a-InGaZnO4 slab with 6.9 surface OH per nm², reaction [C4H9S]* + Ru(tmm)(CO)3 → [C4H9S]Ru(tmm)(CO)2* + CO (Ru(tmm)(CO)3 = tricarbonyl(trimethylenemethane)ruthenium) at a full inhibitor layer of butanethiol (bound by BuSH + OH* → C4H9S* + H2O; 5.2 per nm²), less one molecule per cell,, 1.16 nm² supercell; r²SCAN+rVV10 (remark: an unconfirmed saddle; one patch of a glass that a learned potential made; the slab has a lower form); reacting Ru-S distance at the transition state: 3.16 Å; reacting Ru-C distance at the transition state: 3.15 Å
graphite(0001), one impact of a neutral 5 eV Ar atom, incident at 45° from the normal, on a line that passes 1.90 Å from C at the top and 1.47 Å from C at the top, slab at 0 K; r²SCAN molecular dynamics (remark: the total energy wasn't well conserved; one trajectory, not a mean); greatest recoil energy of any of the slab's C atoms: 0.32 eV